crystal; space group; method; remark; result
rhombohedral LaPdGaAl; #160; PET-OMAD-S (machine-learned potential); -; formation energy per atom -0.73 eV atom⁻¹
tetragonal LiPbBi; #129; PET-OMAD-S+D3(BJ) (machine-learned potential); -; formation energy per atom -0.27 eV atom⁻¹
AlB3P4; R3m; GFN1-xTB (tight binding); -; atomic volume 14.2 Å^3/atom
tetragonal SrMg6Al2; #123; AM05; -; atomic volume 24.1 Å^3/atom
CaZrSn2O7; C2; DFT (PBEsol); -; "lowest optical phonon frequency at Γ (imaginary shown as negative) 57.75 cm⁻¹; one-third of the trace of the high-frequency dielectric tensor 3.878; static refractive index n(0) averaged over directions 1.969"
TiSiC2; R3m; PET-OMAD-S (machine-learned potential); -; "c44 35.55 GPa; Poisson's ratio (Voigt–Reuss–Hill average) 0.329"
triclinic MgBi4O8; #2; r2SCAN meta-GGA; without LO-TO splitting; highest Γ-point phonon frequency 557 cm⁻¹
rhombohedral ScVN2; #166; r2SCAN meta-GGA; -; "ab-plane ρ × λ 9.612 10⁻¹⁶ Ω m²; out-of-plane (c-axis) ρλ product 19.21 10⁻¹⁶ Ω m²"